First-principles data

We ran r2SCAN+U on Mn3FeO8 (P63mc) and found that its nearest neighbours (Mn–O) is 1.89 Å and its nearest neighbours (Fe–O) is 1.92 Å. We ran r²SCAN on intermetallic Fe₃RhIr₁₂ (No. 123) and found that its nearest neighbours (Fe–Ir) is 2.68 Å, its nearest neighbours (Ir–Ir) is 2.69 Å and its nearest neighbours (Rh–Ir) is 2.69 Å. When RbBe2(BO3)F2 (R-3c) is calculated with r²SCAN, the nearest neighbours (B–O) is 1.37 Å, the nearest neighbours (Be–F) is 1.53 Å and the nearest neighbours (Rb–F) is 2.83 Å. We ran r²SCAN on the lanthanum copper silicide La₂CuSi₃ (No. 44) and found that its nearest neighbours (Cu–Si) is 2.35 Å, its nearest neighbours (Si–Si) is 2.38 Å, its nearest neighbours (La–Cu) is 3.16 Å and its nearest neighbours (La–Si) is 3.16 Å. When C14H22N8O12 (P-1) is calculated with r2SCAN+rVV10, the nearest neighbours (H–N) is 1.03 Å, the nearest neighbours (C–H) is 1.08 Å, the nearest neighbours (O–N) is 1.24 Å and the nearest neighbours (C–N) is 1.34 Å. We ran r²SCAN on intermetallic CaHfIr₂ (No. 123) and found that its nearest neighbours (Hf–Ir) is 2.75 Å and its nearest neighbours (Ca–Ir) is 3.05 Å. We ran r2SCAN+rVV10 on C₆H₆CdN₄ (No. 2) and found that its nearest neighbours (C–H) is 1.08 Å, its nearest neighbours (C–N) is 1.16 Å, its nearest neighbours (Cd–C) is 2.19 Å and its nearest neighbours (Cd–N) is 2.31 Å. When intermetallic Mg₂ZrZn (No. 99) is calculated with r²SCAN, the nearest neighbours (Mg–Zn) is 2.82 Å, the nearest neighbours (Zr–Zn) is 2.87 Å and the nearest neighbours (Mg–Mg) is 3.13 Å. We ran r2SCAN+rVV10 on the rubidium thallium fluoride RbTl₂F₃ (No. 26) and found that its nearest neighbours (Tl–F) is 2.38 Å and its nearest neighbours (Rb–F) is 2.78 Å. When Ba2PtRhN2 (Pmmm) is calculated with r²SCAN, the nearest neighbours (Pt–N) is 1.91 Å, the nearest neighbours (Rh–N) is 1.91 Å and the nearest neighbours (Ba–N) is 2.83 Å. We ran r²SCAN on intermetallic V₁₃W₃ (No. 38) and found that its nearest neighbours (V–V) is 2.58 Å and its nearest neighbours (V–W) is 2.61 Å. We ran r²SCAN on intermetallic TiNiZn₂ (No. 139) and found that its nearest neighbours (Ti–Ni) is 2.49 Å, its nearest neighbours (Ni–Zn) is 2.55 Å and its nearest neighbours (Zn–Zn) is 2.64 Å. When intermetallic CeAmIn₆ (No. 123) is calculated with r²SCAN, the nearest neighbours (Am–In) is 3.29 Å, the nearest neighbours (In–In) is 3.29 Å and the nearest neighbours (Ce–In) is 3.31 Å. We ran r²SCAN on HfGa2Ge (I4/mmm) and found that its nearest neighbours (Ga–Ga) is 2.71 Å and its nearest neighbours (Hf–Ge) is 2.71 Å. When the calcium lutetium gallium oxide CaLuGaO₄ (No. 62) is calculated with r²SCAN, the nearest neighbours (Ga–O) is 1.80 Å, the nearest neighbours (Lu–O) is 2.18 Å and the nearest neighbours (Ca–O) is 2.28 Å. When K3ScTe3 (C2/m) is calculated with r2SCAN+rVV10, the nearest neighbours (Sc–Te) is 2.72 Å, the nearest neighbours (K–K) is 3.29 Å and the nearest neighbours (K–Te) is 3.32 Å.